DFT results

## IrLa3Mg3Pd2 [P-62m], 193Ir Mössbauer resonance
r²SCAN results
quadrupole splitting (Ir): 0.57 mm/s
field gradient Vzz (Ir): 3.69 ×10²¹ V/m²
field gradient's asymmetry (Ir): 0.00

## IrNi2Rh9 [P4/mmm], 193Ir Mössbauer resonance
r²SCAN results
quadrupole splitting (Ir): -0.17 mm/s
field gradient Vzz (Ir): -1.07 ×10²¹ V/m²
field gradient's asymmetry (Ir): 0.00

## AuPtSb2Sr [P21/m], 197Au Mössbauer resonance
r²SCAN results
quadrupole splitting (Au): -0.41 mm/s
field gradient Vzz (Au): -3.80 ×10²¹ V/m²
field gradient's asymmetry (Au): 0.27

## BaGeIrSr [R3m], 193Ir Mössbauer resonance
r2SCAN+rVV10 results
quadrupole splitting (Ir): 4.48 mm/s
field gradient Vzz (Ir): 29.0 ×10²¹ V/m²
field gradient's asymmetry (Ir): 0.00

## Au2YZn4 [P42/mnm], 197Au Mössbauer resonance
r²SCAN results
quadrupole splitting (Au): 2.18 mm/s
field gradient Vzz (Au): 19.6 ×10²¹ V/m²
field gradient's asymmetry (Au): 0.55

## AuSbTe [P3m1], 197Au Mössbauer resonance
r2SCAN+rVV10 results
quadrupole splitting (Au): 0.13 mm/s
field gradient Vzz (Au): 1.25 ×10²¹ V/m²
field gradient's asymmetry (Au): 0.00

## Au2Eu [Imma], 197Au Mössbauer resonance
r²SCAN results
quadrupole splitting (Au): 2.18 mm/s
field gradient Vzz (Au): 20.5 ×10²¹ V/m²
field gradient's asymmetry (Au): 0.15

## Au2CuZn [P4/mmm], 197Au Mössbauer resonance
r²SCAN results
quadrupole splitting (Au): -1.03 mm/s
field gradient Vzz (Au): -9.18 ×10²¹ V/m²
field gradient's asymmetry (Au): 0.60